Calculated properties

Compound, Theory, "Bond length r(Ta–I) (reactant 1, reacting bond) [Å]", Mayer bond order of the reacting Ta-I bond in the first reactant, q_Hirshfeld(Ta) in the first reactant [e], R_B–H (reacting bond in reactant 2) [Å], Mayer bond order of the reacting B-H bond in the second reactant, B Hirshfeld charge (reactant 2) [e]
the gas-phase ligand exchange TaH2I3 + BH3 → TaH3I2 + BH2I, ωB97X-D3(BJ), 2.60, 1.28, 0.38, 1.20, 0.98, 0.18